Simulation summary

compound; case; theory; remark; Zn 2p3/2 core-level shift with respect to the substrate line [eV]
fluorinated wurtzite ZnO(10-10) (F coverage 11.9 nm⁻²); "surface Zn atom (bonded to 3 F and O, and to O of the adsorbate; 1.2 Å below the adsorbate-free surface's top heavy atom) beside intact adsorbed HCOOH, coverage 0.75 per nm²"; HSE06 ΔSCF on r2SCAN+rVV10 geometries; "its lab check passed, but had no case like this; the surface is metastable, as it has a lower form; at best metastable, as a reacted form is lower"; 0.47